Computed values

At the BEEF-vdW level, Pt7PdW2Mo2 [Pmm2] (under biaxial strain of +1.5% in the (001) plane) shows an electronic DOS in a window of about ±0.4 eV centered on the Fermi energy of 0.598 states/eV per atom.